Simulation summary

[detailed balance with unit sticking on optB88-vdW//rev-vdW-DF2] SiCl2F2 on the Si-terminated C49-TiSi2(021) surface (a < c < b) (remark: the same calculation in rev-vdW-DF2 missed its lab check on binding energies): log10(k_des/s⁻¹) at 200 °C = 12.5, log10(k_des/s⁻¹) at 300 °C = 13.0, log10(k_des/s⁻¹) at 400 °C = 13.4
[optB88-vdW//rev-vdW-DF2] the reaction NH* + O* → OH* + N* on Rh(211) (remark: the same calculation in rev-vdW-DF2 missed its lab check): reaction barrier referenced to the separately adsorbed reactants = 0.59 eV
[RPBE on rescaled r2SCAN geometries] VSi2 (P6222, #180), free-standing 0.74 nm thick (10-10) film, 11 atomic layers, both faces Si-terminated and cut 0.64 Å above the next Si layer, 300 K, current along [0001] (remark: not checked against measurements): ballistic conductance per width G/W at -0.2 eV relative to the Fermi level = 3.53 G₀/nm, ballistic conductance per width G/W at -0.1 eV relative to the Fermi level = 3.65 G₀/nm, ballistic conductance per width G/W at +0.1 eV relative to the Fermi level = 3.96 G₀/nm, ballistic conductance per width G/W at +0.2 eV relative to the Fermi level = 3.60 G₀/nm
[PBE0-D3(BJ)//ωB97X-D3(BJ)] gas-phase dissociative electron attachment e⁻ + GaMe2I → GaMeI⁻ + CH3 (remark: not checked against measurements): thermodynamic energy threshold E_thr at 0 K = 1.04 eV
[PBEsol + defect scattering theory] ZrSi (Cmcm, #63) (remark: not checked against measurements; may not be converged with the cell's size): vacancy resistivity per at.% of Zr in excess of stoichiometry, dilute limit, for vacant Si sites = 69.4 μΩ·cm
[r2SCAN+SOC + Boltzmann transport with a constant mean free path] ScPtIn (P-62m, #189), r2SCAN structure (remark: the same calculation in r2SCAN missed its lab check; so anisotropic that a polycrystal's value can lie far from the mean): ordinary Hall effect (OHE) coefficient in a weak a-axis magnetic field at 295 K (negative for electrons) = 1.79 ×10⁻¹⁰ m³/C, low-field ordinary RH (295 K, H ∥ c) = 11.2 ×10⁻¹⁰ m³/C, direction-averaged initial slope dρ_H/dB of the ordinary Hall resistivity at 295 K (negative if electron-like) = 4.94 ×10⁻¹⁰ m³/C
[r2SCAN + T-matrix and Boltzmann transport] α-Al2O3, Au_Al, charge -2, Au relaxed off the site, no free-carrier scattering, 1e20 defects/cm³, averaged over directions (remark: this method missed its lab check on dopants that give free carriers; the defect's scattering is probably a little low): lattice thermal conductivity κL at 300 K including only the force-constant perturbation of the defect = 28.9 W m-1 K-1
[r2SCAN] TaP (I41md), free-standing 1.16 nm thick (100) film, 7 atomic layers, 300 K, current along [010], by projection on atomic spheres (remark: magnetic here, unlike the bulk, perhaps spuriously): relative contribution of atomic layer 1 from the top (tantalum and phosphorus) to the ballistic conductance = 20.9 %, relative contribution of atomic layer 2 from the top (tantalum and phosphorus) to the ballistic conductance = 12.1 %, relative contribution of atomic layer 3 from the top (tantalum and phosphorus) to the ballistic conductance = 13.2 %, relative contribution of atomic layer 4 from the top (tantalum and phosphorus) to the ballistic conductance = 7.7 %, relative contribution of atomic layer 5 from the top (tantalum and phosphorus) to the ballistic conductance = 13.2 %, relative contribution of atomic layer 6 from the top (tantalum and phosphorus) to the ballistic conductance = 12.1 %
[LDA on r2SCAN geometries] GaAs (P63mc, #186), slip by 1/3[1-100] on (0001), in the glide set (remark: not checked against measurements): unstable stacking fault energy γ_usf with relaxation only normal to the slip plane = 1339 mJ/m², generalized stacking fault energy (GSFE) at the end of the slip path, relaxed only normal to the fault plane = -31.5 mJ/m²
[transition-state theory on r2SCAN+rVV10] Ru (0001), bare, reaction RuCp2 → C10H9Ru* + H* (by C-H scission; RuCp2 = bis(cyclopentadienyl)ruthenium) at a full inhibitor layer of pyridine (bound by pyridine → pyridine*; 2.5 per nm²), 1.57 nm² cell, gas at 10 Pa (remark: not checked against measurements; assumes that the H is carried off; the inhibitors move aside, over an unknown barrier; with estimated vibrations): log₁₀ of the net reaction rate per surface site (s⁻¹) at 150 °C, side reactions ignored = -4.1, log₁₀ of the net reaction rate per surface site (s⁻¹) at 250 °C, side reactions ignored = -3.4, log₁₀ of the net reaction rate per surface site (s⁻¹) at 350 °C, side reactions ignored = -2.8
[RPBE//r2SCAN+rVV10] initially bare TiN(100), after adsorbing 8.4 H per nm², removal of one surface atom as TiH(g), 0.71 nm² cell (remark: not checked against measurements; a rebuilt layer, which a real surface needn't reach; an upper bound): removal energy at the easiest site found, with any ligands taken from the surface = 6.70 eV
[B3LYP-D4/C-PCM] the intermediate in the aqueous cleavage of the Ge-Ge bond of GeH(SiH3)2-GeH3 (a cluster model of SiGe) by water, 3 further explicit waters, in pure water, direct path with no adduct; at this point: with the bond broken and a new group on the center: Ge-Ge bond distance (bond to the leaving group) = 4.304 angstrom, length of the new Ge-O bond = 1.929 angstrom, angle between the newly formed bond and the leaving-group bond = 86 degrees
[r2SCAN+rVV10] single Ag atom adsorbed on Si(111) with a monolayer of H (one atop each top-layer Si atom) (remark: may depend on the cell and k-mesh): shortest distance to an H atom at the most stable adsorption site = 2.42 angstrom, vertical adatom height in the most favourable adsorption site, referenced to the clean surface's outermost atom = 0.02 angstrom, atoms-in-molecules (AIM) charge at the lowest-energy site = 0.15 e, adatom spin moment magnitude (Hirshfeld) at the preferred adsorption site = 0.19 Bohr magnetons
[r2SCAN] a-In-Ga-O (cation ratio In:Ga = 1:5), O atom (neighbours Ga at 1.86 Å (which has 4 O), Ga at 1.93 Å (4 O), Ga at 1.94 Å (4 O); 2.1 Å from the defect) at an O vacancy (charge +2; the missing O was bonded to 3 Ga; nearest metals Ga at 2.0 Å, Ga at 2.2 Å, Ga at 2.3 Å, Ga at 3.2 Å and Ga at 3.9 Å) (remark: not checked against measurements; a learned potential made the glass; without the cell's charged background, about 0.2 eV higher per unit of positive charge; with the core hole its sign may differ): O 1s BE shift (initial state only) vs. mean O BE of the defect-free film = 0.90 eV, initial-state ΔBE(O 1s) vs. the same atom without the defect = 1.31 eV
[HSE06 on r2SCAN geometries] InGaZnO4 in the amorphous phase, Zn atom (neighbours O at 1.93, 1.99, 2.05 and 2.08 Å; H at 1.74 Å; nearest metal Zn at 3.09 Å; 1.74 Å from the defect) at an O vacancy holding two H (charge +1; as two H on metals; the missing O was bonded to 2 In, 1 Ga and 1 Zn; nearest metals In at 2.1 Å, Zn at 2.2 Å, Ga at 2.3 Å, In at 2.7 Å and Zn at 3.1 Å) (remark: a learned potential made the glass; the structure isn't a minimum in HSE06; this form is never the stable one in HSE06): s-orbital spin population in the atom's PAW sphere = -0.010 electrons, α minus β p-electron population in the atom's PAW sphere = 0.005 electrons, d-projected spin population within the atomic PAW sphere = 0.069 electrons
[PBE0-D3(BJ)/SMD//B3LYP-D4] aqueous cleavage of the Zn-O bond of Zn(OH)(H2O)2-OIn(OH)2(H2O) (a cluster model of an oxide of In, Ga, Zn or Sn, such as IGZO or ITO) by H2O2 (keeping its O-O bond), 3 further explicit waters, etchant at 1 mol/L, a path on which the metal first binds the new group (remark: this method missed its lab check; the change with temperature is unreliable; the metal has fewer neighbors than in many solids, so may react far more easily than its film; the metal may hold too few waters; ωB97M-V's barriers on metals are below measured ones; forms with a further bridge, which can be much lower, were left out): log₁₀(k_TST/s⁻¹) per bond (80 °C, [etchant] = 1 M) = 7.0